bare Ru(0001), reaction Hf(OtBu)4 → C16H35HfO4* + H* (by C-H scission; Hf(OtBu)4 = tetrakis(tert-butoxo)hafnium) at a full inhibitor layer of ethanol (bound by EtOH → C2H5O* + ½ H2; 5.7 per nm²), 1.57 nm² cell / r²SCAN+rVV10 (remark: the inhibitors move aside, over an unknown barrier) / reacting C-H distance at the transition state: 1.53 Å / reacting H-Ru distance at the transition state: 1.69 Å / reacting C-Ru distance at the transition state: 2.25 Å
bare W(110) surface, reaction Hf(NEtMe)4 → C12H31HfN4* + H* (by C-H scission; Hf(NEtMe)4 = tetrakis(ethylmethylamido)hafnium) at a full inhibitor layer of trimethoxy(propyl)silane (bound by Si(nPr)(OMe)3 → SiC5H13O2* + CH2O* + ½ H2; 2.0 per nm²), less one molecule per cell,, surface cell area 1.48 nm² / r²SCAN+rVV10 (remark: an unconfirmed saddle; the reference layer relaxed to a lower form) / reacting C-H distance at the transition state: 1.64 Å / reacting H-W distance at the transition state: 1.89 Å / reacting C-W distance at the transition state: 2.54 Å
bare Cu(111) surface, reaction Hf(OiPr)4 → C12H27HfO4* + H* (by C-H scission; Hf(OiPr)4 = tetraisopropoxohafnium) at a full inhibitor layer of aniline (bound by aniline → C6H6N* + ½ H2; 5.4 per nm²), surface cell area 1.48 nm² / r²SCAN+rVV10 (remark: a surface atom is drawn up, over an unknown barrier; an unconfirmed saddle; the inhibitors move aside, over an unknown barrier) / reacting C-H distance at the transition state: 2.09 Å / reacting H-Cu distance at the transition state: 1.64 Å / reacting C-Cu distance at the transition state: 9.19 Å